Simulation summary

Task: estimate the HSE06 result for Zr on Pb's site in tetragonal PbTiO3 (space group P4mm).
Answer: PL FWHM (300 K, hole capture, initial charge +1) 0.65 eV

Q: What does HSE06 give for As on O's site in ZnInGaO4 (space group R3m) (on the 3a site with 1 Ga + 3 Zn neighbours at a mean 1.98 Å) (remark: not checked against measurements)?
A: The PL FWHM (300 K, hole capture, initial charge -1) is 0.51 eV.

Task: estimate the DD-RSH-CAM result for K on the Al site in AlAs (remark: not converged with the cell's size).
Answer: PL band width W(300 K) for electron capture by the 0 state 0.41 eV

Task: estimate the HSE06 result for Zn on Ga's site in GaAl7N8 (space group Cm) (an ordered alloy) (remark: a lower state may be missing; not checked against measurements).
Answer: PL band width W(300 K) for electron capture by the 0 state 0.53 eV

Q: What does HSE06 give for S on Sb's site in AlSb (space group F-43m) (remark: this method missed its lab check on levels)?
A: The PL FWHM (300 K, hole capture, initial charge 0) is 0.19 eV.

Q: What does HSE06 give for Sb on the Se site in Zn4SeS3 (space group P-43m) (an ordered alloy) (remark: not checked against measurements)?
A: The PL band width W(300 K) for electron capture by the 0 state is 0.39 eV.

Q: What does DD-RSH-CAM give for interstitial Fe in alpha-Al2O3 (space group R-3c) (remark: a lower state may be missing; this method missed its lab check on levels)?
A: The PL band width W(300 K) for electron capture by the +3 state is 0.86 eV.

Task: estimate the HSE06 result for F on the O site in ferroelectric orthorhombic ZrO2 (on the 4a site with 3 Zr + 1 O neighbours at a mean 2.23 Å) (remark: this method missed its lab check on levels).
Answer: PL FWHM (300 K, hole capture, initial charge 0) 0.65 eV

Task: estimate the DD-RSH-CAM result for In on As's site in monoclinic As2Se3 (space group P21/c) (on the 4e site with 3 Se neighbours at a mean 2.42 Å) (remark: a lower state may be missing; a charge may not be stable).
Answer: PL FWHM (300 K, hole capture, initial charge -1) 0.41 eV

Q: What does HSE06 give for C on the Ge site in rutile GeO2 (space group P42/mnm)?
A: The PL band width W(300 K) for electron capture by the +1 state is 0.77 eV.

Task: estimate the HSE06 result for Zr on the Zn site in ZnSe.
Answer: PL FWHM (300 K, hole capture, initial charge +1) 0.32 eV

Q: What does DD-RSH-CAM give for Nb on Si's site in ZrSiO4 (space group I41/amd) (remark: this method missed its lab check on levels)?
A: The PL FWHM (300 K, hole capture, initial charge 0) is 0.82 eV.